Calculated properties

formula  case  theory  remark  result
bcc Mo(110) / Al-terminated θ-CuAl2(110) junction  written bottom/top, 11:4 surface unit cells matched, mismatch strain up to 2.6%, each crystal twisted by 13° from the previous one (close-packed rows)  r2SCAN + Landauer transport  this method missed its lab check on sharp joins of pure metals; an idealized interface; may not be converged; a lower structure may exist  AR 2.20 fΩ m²; mean probability of electron backscattering into the lower Mo for incidence from that side 72.6 %; R̄ (incident from the upper CuAl₂) 64.1 %; specific Landauer conductance (per unit area) 0.3110 ×10¹⁵ S/m²
Mo-terminated A15 Mo3Si(001) / 7 O atoms per nm² / Mo2Si-terminated A15 Mo3Si(001) junction  bottom-up layer sequence, 0° between close-packed rows  r2SCAN + Landauer transport  this method missed its lab check on sharp joins of pure metals; an idealized interface; may not be converged  AR 1.51 fΩ m²; average electron reflection coefficient 55.0 %; specific Landauer conductance (per unit area) 0.3628 ×10¹⁵ S/m²
the Σ37 (750)[001] symmetric tilt grain boundary in bcc Mo  -  LAK + Landauer transport  the same calculation in r2SCAN missed its lab check  AR 0.692 fΩ m²; average electron reflection coefficient 44.1 %; specific Landauer conductance (per unit area) 0.6381 ×10¹⁵ S/m²
bcc Mo(110) / D513 Cu2Al3(11-20) junction  written bottom/top, 11:2 surface unit cells matched, mismatch strain up to 2.3%, each crystal twisted by 9° from the previous one (close-packed rows)  PBEsol + Landauer transport  the same calculation in r2SCAN missed its lab check on sharp joins of pure metals; an idealized interface; a lower structure may exist  AR 2.07 fΩ m²; mean probability of electron backscattering into the lower Mo for incidence from that side 75.6 %; R̄ (incident from the upper Cu₂Al₃) 50.6 %; specific Landauer conductance (per unit area) 0.3046 ×10¹⁵ S/m²
Σ29 (423)[11-2] symmetric tilt grain boundary in CsCl-type RhAl  -  PBEsol + Landauer transport  the same calculation in r2SCAN missed its lab check on pure metals' clean boundaries  AR 2.93 fΩ m²; average electron reflection coefficient 55.9 %; specific Landauer conductance (per unit area) 0.1907 ×10¹⁵ S/m²
hcp Ru(0001) / Zr-terminated CrB-type ZrSi(010) junction  written bottom/top, 15:7 surface unit cells matched, mismatch strain up to 2.1%, each crystal twisted by 5° from the previous one (close-packed rows)  PBEsol + Landauer transport  the same calculation in r2SCAN missed its lab check on sharp joins of pure metals; an idealized interface  AR 3.29 fΩ m²; mean probability of electron backscattering into the lower Ru for incidence from that side 88.1 %; R̄ (incident from the upper ZrSi) 41.6 %; specific Landauer conductance (per unit area) 0.1971 ×10¹⁵ S/m²
Σ27 (115)[1-10] symmetric tilt grain boundary in rock-salt TiN  -  PBEsol + Landauer transport  the same calculation in r2SCAN missed its lab check on pure metals' clean boundaries  AR 2.16 fΩ m²; average electron reflection coefficient 71.8 %; specific Landauer conductance (per unit area) 0.3327 ×10¹⁵ S/m²
Σ19 (532)[-111] symmetric tilt grain boundary in bcc Ta  -  PBEsol+SOC + Landauer transport  the same calculation in r2SCAN missed its lab check; may depend on the cell's size  AR 0.632 fΩ m²; average electron reflection coefficient 52.7 %; specific Landauer conductance (per unit area) 0.8335 ×10¹⁵ S/m²
bcc Mo(110) / 3 atomic planes of Ta-terminated rock-salt TaN(111) / bcc W(110) junction  layers given from bottom to top, coincidence supercell of 6:5:6 surface cells, strain ≤ 1.1%, close-packed directions rotated by 19° then 19° from one crystal to the next  LAK + Landauer transport  the same calculation in r2SCAN missed its lab check on sharp joins of pure metals; an idealized interface  AR 2.36 fΩ m²; mean probability of electron backscattering into the lower Mo for incidence from that side 74.3 %; average electron reflection coefficient, incident from the top W 60.0 %; specific Landauer conductance (per unit area) 0.2851 ×10¹⁵ S/m²
C11b WSi₂ (413) twin boundary  -  r2SCAN + Landauer transport  this method missed its lab check on pure metals' clean boundaries; sensitive to the cell, as the crystal has few channels; may not be converged  AR 28.4 fΩ m²; average electron reflection coefficient 80.0 %; specific Landauer conductance (per unit area) 0.02819 ×10¹⁵ S/m²
substitutional Ni on Al sites at the Σ27 (1 -4 1)/(-11 -4 5) asymmetric grain boundary (35.4°) of CsCl-type NiAl  lowest-energy of the configurations sampled, 1.92 antisite atoms nm⁻²  r2SCAN + Landauer transport  this method missed its lab check on pure metals' clean boundaries  AR 0.792 fΩ m²; mean reflection coefficient for electrons arriving from the (1 -4 1) grain 43.9 %; mean reflection coefficient for electrons arriving from the (-11 -4 5) grain 45.3 %; specific Landauer conductance (per unit area) 0.5629 ×10¹⁵ S/m²
MnP-structured NiSi(010) on both sides of 12.3 N atoms per square nanometre  bottom-up layer sequence, 0° between close-packed rows  PBEsol + Landauer transport  the same calculation in r2SCAN missed its lab check on sharp joins of pure metals; an idealized interface; a lower structure may exist  AR 4.69 fΩ m²; average electron reflection coefficient 72.7 %; specific Landauer conductance (per unit area) 0.1553 ×10¹⁵ S/m²
the Σ43 (335)[1-10] symmetric tilt grain boundary in bcc W  -  r2SCAN + Landauer transport  this method missed its lab check; may not be converged  AR 1.09 fΩ m²; average electron reflection coefficient 47.7 %; specific Landauer conductance (per unit area) 0.4369 ×10¹⁵ S/m²
bcc Mo(110) / 7.2 N atoms per nm² / hcp Ru(0001) junction  written bottom/top, 14:15 surface unit cells matched, mismatch strain up to 1.4%, each crystal twisted by 11° from the previous one (close-packed rows)  r2SCAN + Landauer transport  this method missed its lab check on sharp joins of pure metals; an idealized interface  AR 1.17 fΩ m²; mean probability of electron backscattering into the lower Mo for incidence from that side 55.2 %; average electron reflection coefficient, incident from the top Ru 68.3 %; specific Landauer conductance (per unit area) 0.5288 ×10¹⁵ S/m²
Σ37 (743)[-111] symmetric tilt grain boundary in fcc Al  -  LAK + Landauer transport  the same calculation in r2SCAN missed its lab check  AR 0.362 fΩ m²; average electron reflection coefficient 33.4 %; specific Landauer conductance (per unit area) 0.9218 ×10¹⁵ S/m²
the bcc Mo(110) / Al3-terminated C15 Al2Ca(111) junction  listed from the bottom up, matched at 12:3 surface cells, strained by up to 2.6%, close-packed rows parallel  LAK + Landauer transport  the same calculation in r2SCAN missed its lab check on sharp joins of pure metals; an idealized interface  AR 2.04 fΩ m²; mean probability of electron backscattering into the lower Mo for incidence from that side 73.1 %; R̄ (incident from the upper Al₂Ca) 49.3 %; specific Landauer conductance (per unit area) 0.3006 ×10¹⁵ S/m²
(11-26)[1-100] symmetrical tilt boundary in hexagonal close-packed titanium  -  LAK + Landauer transport  the same calculation in r2SCAN missed its lab check; a lower structure may exist  AR 1.61 fΩ m²; average electron reflection coefficient 51.1 %; specific Landauer conductance (per unit area) 0.3169 ×10¹⁵ S/m²
Ru/a-TiO/Ru junction with an approximately 4 Å film of melt-quenched TiO between hcp Ru(0001) slabs  most stable of 3 small samples, stacking sequence given bottom to top, close-packed rows aligned  LAK + Landauer transport  the same calculation in r2SCAN missed its lab check on sharp joins of pure metals; a learned potential made the glass  AR 6.43 fΩ m²; average electron reflection coefficient 91.6 %; specific Landauer conductance (per unit area) 0.1425 ×10¹⁵ S/m²
fcc Ag Σ3 [1-10] ATGB with (22-1)/(001) planes  -  PBEsol + Landauer transport  the same calculation in r2SCAN missed its lab check  AR 0.134 fΩ m²; mean reflection coefficient for electrons arriving from the (22-1) grain 11.7 %; mean reflection coefficient for electrons arriving from the (001) grain 9.10 %; specific Landauer conductance (per unit area) 0.7747 ×10¹⁵ S/m²
metal-to-metal interface of fcc Rh(111) with an interfacial N dose of 7.1 × 10¹⁴ at/cm²  stack order from bottom to top, close-packed directions parallel, twin-related electrodes  LAK + Landauer transport  the same calculation in r2SCAN missed its lab check on sharp joins of pure metals; an idealized interface  AR 0.598 fΩ m²; average electron reflection coefficient 57.0 %; specific Landauer conductance (per unit area) 0.9529 ×10¹⁵ S/m²
Σ21 (4-21)[11-2] symmetric tilt grain boundary in L12 Al3Sc  -  r2SCAN + Landauer transport  this method missed its lab check on pure metals' clean boundaries  AR 1.59 fΩ m²; average electron reflection coefficient 47.5 %; specific Landauer conductance (per unit area) 0.2995 ×10¹⁵ S/m²
B20 CoSi(001) / 7 atomic planes of Ti-terminated rock-salt TiN(111) / B20 CoSi(001) junction  layers given from bottom to top, coincidence supercell of 5:12:5 surface cells, strain ≤ 2.4%, close-packed directions rotated by 7° then 7° from one crystal to the next  r2SCAN + Landauer transport  this method missed its lab check on sharp joins of pure metals; an idealized interface; may not be converged; sensitive to the cell, as the crystal has few channels  AR 58.9 fΩ m²; average electron reflection coefficient 79.1 %; specific Landauer conductance (per unit area) 0.01341 ×10¹⁵ S/m²
the MnP-type NiSi(010) / CsCl-type NiAl(110) junction  listed from the bottom up, matched at 3:8 surface cells, strained by up to 2.8%, each crystal's close-packed rows turned from the last one's by 6°  LAK + Landauer transport  the same calculation in r2SCAN missed its lab check on sharp joins of pure metals; an idealized interface; a lower structure may exist  AR 1.36 fΩ m²; average electron backscattering probability at the interface for incidence from the lower NiSi 38.5 %; R̄ (incident from the upper NiAl) 64.1 %; specific Landauer conductance (per unit area) 0.3762 ×10¹⁵ S/m²
(3 3 10)[1-10] symmetric tilt GB in C11b-structure MoSi₂  -  PBEsol + Landauer transport  the same calculation in r2SCAN missed its lab check on pure metals' clean boundaries; sensitive to the cell, as the crystal has few channels  AR 14.2 fΩ m²; average electron reflection coefficient 68.3 %; specific Landauer conductance (per unit area) 0.04817 ×10¹⁵ S/m²